Computed values

Within HSE06+D3(BJ), the oxygen vacancy near the interface between amorphous Al₂O₃ and SnO(001) (3.8 Å into the amorphous Al2O3 from interface 2, at a site bonded to 3 Al) (remark: one site in one model; one charge is only metastable; this method missed its lab check) is found to have a transition level above valence band of SnO (+1/0) of -0.33 eV, a transition level below conduction band of SnO (+1/0) of 0.57 eV, a transition level above valence band of amorphous Al2O3 (+1/0) of 3.04 eV and a transition level below conduction band of amorphous Al2O3 (+1/0) of 2.40 eV.